Formula & Space group & System & Functional & Remark & Result \\
\hline
a-In–Ga–Zn–O with cation ratio In:Ga:Zn = 2:1:3 & - & In atom (bonded to 6 O; to 5 O without the defect; 3.90 Å from the defect) at an O vacancy (charge +2; the missing O was bonded to 3 In and 1 Zn; nearest metals In at 2.3 Å, In at 2.3 Å, In at 2.4 Å, Zn at 2.8 Å and Zn at 3.3 Å) & LAK on r2SCAN geometries & such values missed their lab check, which had only other elements; a learned potential made the glass & indium-115 quadrupolar coupling C_Q -200 MHz \\
V_O + 2 H near the a-ZrO2/a-SiO2 interface & - & 0.3 Å into the a-ZrO2 from interface 1 & HSE06 & one site in one model; this method missed its lab check & ε(+2/0) − E_VBM, a-ZrO2 3.15 eV \\
zinc-blende GaP & - & Mo replacing Ga (MoGa), total spin moment of 2 μB in the +1 charge state and 1 μB in the 0 charge state & HSE06 & such energies were too low in their lab check & vertical optical emission energy, conduction band to defect, charge +1 before capture 1.24 eV; vertical optical transition energy for electron ionization at q = 0 1.42 eV; photon energy of vertical emission on hole capture at charge 0, if radiative 0.84 eV; vertical hole photoionization energy of the defect in charge state +1 1.02 eV \\
reactant complex of the gas-phase reaction Ru(acac)2(CO) + SiH3NHSiH3 → RuH(N(SiH3)2)(acac)2(CO) & - & singlet; second reactant: a molecular model of an imide bridge; surface modeled: silicon nitride; acac: acetylacetonate & r2SCAN-D4//ωB97X-D3(BJ) & not checked against measurements & enthalpy minus the summed enthalpies of the isolated reactants, all at 298 K -99.4 kJ mol⁻¹ \\
BN & F-43m & interstitial Ar, in the lowest form on its migration path & r²SCAN & a rival form or path lies close; not checked against measurements & lowest principal value of the force dipole tensor at defect charge q = 0 (positive when it dilates the crystal) 20.0 eV; P_2 (q = 0), elastic dipole tensor eigenvalue with P_1 ≤ P_2 ≤ P_3 (positive for expansion) 20.0 eV; elastic dipole tensor, max. principal value (q = 0, > 0 for expansion) 105.2 eV \\
melt-quenched amorphous InGaZnO4 (quench rate 3 K/ps) & - & H atom (of a hydroxyl; nearest O at 1.018 and 1.54 Å; its O has Ga at 1.89 Å (which has 4 O), Zn at 2.03 Å (4 O), Zn at 2.13 Å (5 O)) at interstitial H (charge +1; as a hydroxyl; nearest metals Ga at 2.2 Å, Zn at 2.4 Å, Zn at 2.4 Å, Zn at 2.5 Å and In at 2.7 Å) & r²SCAN & such values missed their lab check, which had only other elements; a learned potential made the glass & nuclear quadrupole coupling constant C_Q of ²H 0.150 MHz; η (EFG) 0.12 \\
Ga2O3 in the amorphous state & - & O atom (bonded to 3 Ga at 1.90 to 1.98 Å), defect-free, melt-quenched sample 8 & r2SCAN with semicore states & such values missed their lab check; a learned potential made the glass & nuclear quadrupole coupling constant C_Q of ¹⁷O 5.53 MHz \\
bare α-Al2O3(0001) & - & Br atom (bonded to Ti, and to Al of the surface; Br-Ti 2.63 Å, Br-surface Al 2.41 Å) of intact adsorbed TiBr4, coverage 0.73 per nm² & PBEsol ΔSCF on r2SCAN+rVV10 geometries & its lab check passed, but had no case like this; partly dissociated, with a bond stretched by over 18% & Br 3d5/2 BE (vs. E_vac of the adsorbate-free surface, one-point calibration to experiment) 74.92 eV \\
the reaction MoO2I2* → MoO2I* + I* on Mo(321) precovered with 12.6 NH per nm² & - & 1.11 nm² cell & harmonic transition-state theory on rev-vdW-DF2 & this method missed its lab check on clean surfaces' barriers; it may split as it lands; may be too fast, as any rise to the separated fragments isn't counted & log10 of the forward rate constant in s⁻¹ at 200 °C 8.2; log10 of the forward rate constant in s⁻¹ at 300 °C 9.0; log10 of the forward rate constant in s⁻¹ at 400 °C 9.6 \\
NO adsorbed on Ru(0001) precovered with 1.3 cod per nm² & - & 1.59 nm² cell, cod: 1,5-cyclooctadiene & rev-vdW-DF2 & this method missed its lab check on clean surfaces; the clean surface's cell may differ in width & ΔΔE_ads vs. clean surface (positive = weaker binding) -0.14 eV \\
a-In–Ga–Zn–O with cation ratio In:Ga:Zn = 1:1:4 & - & O atom (of a hydroxyl; neighbours Zn at 1.99 Å (which has 4 O), Ga at 2.01 Å (4 O), Zn at 2.25 Å (4 O); H at 0.992 Å; 0.99 Å from the defect) at interstitial H (charge +1; as a hydroxyl; nearest metals Zn at 2.4 Å, Ga at 2.4 Å, Zn at 2.6 Å, In at 2.7 Å and Ga at 3.3 Å) & r2SCAN with half a core hole & such values missed their lab check; a learned potential made the glass; includes a lasting rearrangement of the glass & O K-edge XAS onset shift vs. the same atom in the defect-free structure 1.98 eV; O K-edge XAS centroid shift vs. the same atom in the defect-free structure 1.08 eV \\
monoclinic ZrO2 & - & Sb replacing Zr (SbZr), total spin moment of 1 μB in the 0 charge state and 0 μB in the -1 charge state & HISS & one charge is never the lowest (negative U); such values missed their lab check & 0 K emission peak width (FWHM) for capture of a CBM electron by the 0 charge state 0.61 eV \\
cubic AlAs (aluminum arsenide) & F-43m & uniaxial tension along [100] superimposed on a constant hydrostatic pressure of 8 GPa, other stress components relaxed, stress and strain relative to the hydrostatic state & r²SCAN & - & enthalpy per atom at 1% tensile strain relative to zero strain 0.5 meV per atom; enthalpy per atom at 2.5% tensile strain relative to zero strain 3.4 meV per atom; enthalpy per atom at 5% tensile strain relative to zero strain 14.1 meV per atom; enthalpy per atom at 7.5% tensile strain relative to zero strain 32.6 meV per atom; enthalpy per atom at 10% tensile strain relative to zero strain 59.4 meV per atom; enthalpy per atom at 12.5% tensile strain relative to zero strain 95.0 meV per atom \\
In-Zn-O in the amorphous phase (In:Zn at. ratio 2:1) & - & H atom (neighbours In at 1.92 Å (which has 5 O), In at 1.97 Å (5 O), In at 2.22 Å (5 O); nearest O at 2.66 and 2.71 Å) at interstitial H (charge -1; as H on metal; nearest metals In at 1.9 Å, In at 2.0 Å, In at 2.2 Å, In at 3.0 Å and Zn at 3.3 Å) & r²SCAN & such values missed their lab check, which had only other elements; a learned potential made the glass; usually not the lowest form at this charge; includes a lasting rearrangement of the glass & nuclear quadrupole coupling constant C_Q of ²H 0.052 MHz; η (EFG) 0.45 \\
ZrF3-NHZr(OH)3 + H2O reaction (aq, Zr–N cleavage, cluster model of oxidized Zr nitride surface) & - & hydrolysis pathway, in pure water, 3 extra water molecules treated explicitly & PBE0-D3(BJ)/SMD//B3LYP-D4 & this method missed its lab check; includes the metal's uptake of water; the metal may hold too few waters; forms with a further bridge, which can be much lower, were left out & free energy change from the separate reactants to the Zr-N bond-breaking transition state at 25 °C -94.2 kJ mol⁻¹ \\
subsurface O interstitial in RhAl(110) (Al/Rh termination) & - & most stable subsurface site at depths of 2.15 to 4.3 Å, 1.3 O per nm² & rev-vdW-DF2 & this method missed its lab check on pure metals & ΔE_abs of O vs. gas-phase H2O − H2 (negative = exothermic) 2.74 eV; energy referenced to oxygen adsorbed on the surface 3.37 eV \\
adsorbate-free W(110) surface & - & ordered monolayer of the carboxylic acid C3H6O2 (R-COOH → RCOO* + ½ H2, R = ethyl) & rev-vdW-DF2 & this kind of calculation missed its lab check; at one density or more, a carboxylate has bent over, and binds through its carbon too & grafting density σ with minimum energy per molecule (σ = 3.54, 4.04 or 4.72) 3.54 molecules/nm² \\
tetragonal ordered AlSb0.5As0.5 & P-4m2 & H replacing As (HAs), ordered alloy, elemental reference states for all atomic chemical potentials & rev-vdW-DF2 with HSE06 band edges & not checked against measurements & E_form (E_F at midgap) 2.82 eV; stable charge state q at midgap E_F 0.00 e \\
O vacancy with one H inside, in amorphous InSiO (cation ratio In:Si = 5:1) & - & site-averaged & HSE06 (relaxed in HSE06) & a learned potential made the glass; not checked against measurements & reaction energy of H2 gas with the vacancy to fill it, per H atom, charge 0 empty and +1 filled, Fermi level at the conduction band edge (CBM), negative if favorable -0.61 eV; reaction energy of H2 gas with the vacancy to fill it, per H atom, charge +2 empty and +1 filled, Fermi level at the conduction band edge (CBM), negative if favorable -0.14 eV \\
germanium (100) surface in the 2×1 reconstruction with one hydrogen atom bonded to each dimer atom & - & C atom (in C4H10AlO; bonded to H, O and 2 C) of the adsorbed product of the step Ge-H* + AlMe2(OiPr) → Ge-AlMe(OiPr)* + CH4, adsorbate coverage of 0.78 per nm² & r2SCAN on r2SCAN+rVV10 geometries & the product may have lower forms & C Bader charge (ground state) 0.55 e; atoms-in-molecules (AIM) charge on C with the core vacancy present and its charge counted -0.55 e; number of electrons gained by the adsorbate on core-hole formation from Bader analysis, which overestimates the charge transfer 0.15 \\
monoclinic HfO2 & P21/c & Sc on Hf's site next to interstitial Cu, in its lowest form at each charge & r²SCAN & the supercell may bias an open shell's anisotropy; not checked against measurements & strain derivative of the defect formation energy, dE_f/dε, for biaxial tension in the (001) plane, q = +1, E_F at the VBM -105 meV/%; rate of change of formation energy with axial tensile strain, stress applied along [100] only, charge +1, electron chemical potential at the valence band maximum -57 meV/% \\
the reactant complex of the gas-phase abstraction Ni(tmeda)Cl2 + Cl → Ni(CH3N(CH3)CH2CHN(CH3)CH3)Cl2 + HCl & - & doublet; tmeda: tetramethylethylenediamine & r2SCAN-D4//ωB97X-D3(BJ) & not checked against measurements; spin-contaminated & enthalpy minus the summed enthalpies of the isolated reactants, all at 298 K -145.8 kJ mol⁻¹ \\
rutile GeO2 & P4_2/mnm & Tc replacing Ge (TcGe), charge +2, spin 1/2, about D2h symmetry, nucleus: O with 1 Tc at 1.88 Å and 2 Ge at 1.96 Å, 1.88 Å from the atom with the most spin, mean of 2 alike & r2SCAN on HSE06 geometries & - & e²qQ/h for ¹⁷O 3.72 MHz; N↑ − N↓ in the atom's Voronoi cell -0.012 electrons \\
the reaction Al(dmap)(CH3)2* → Al(dmap)(CH3)* + CH3* on Al-terminated θ-CuAl2(001) precovered with 3.3 dmap per nm² & - & 1.83 nm² cell, dmap: 1-dimethylamino-2-propoxide & r2SCAN+rVV10//rev-vdW-DF2 & this method puts whole depositions too far uphill & ΔE of reaction with adsorbates at infinite separation 1.21 eV \\